| Compound | Symmetry | Case | Theory | Result |
|---|---|---|---|---|
| CdZn3S3Se | Cm | +0.8% biaxial strain in the (001) plane | GGA-PBE | longest distance from Se to its first shell of neighbours 2.511 Å; strain normal to the (001) plane -0.790 % |
| Sb<sub>2</sub>Sr<sub>2</sub>CaFe<sub>2</sub>O<sub>8</sub> | I4/mmm | - | HSE06 | largest spin moment on one atom 3.493 μB |
| Pb<sub>2</sub>CoMnGd<sub>2</sub> | P-4m2 | - | MACE-MPA-0 (machine-learned potential) | formation energy -0.18 eV per atom |
| Ti<sub>2</sub>CSn MAX phase | - | +0.8% equibiaxial strain in (0001) | GGA-PBEsol | volume 14.7 Å³ per atom |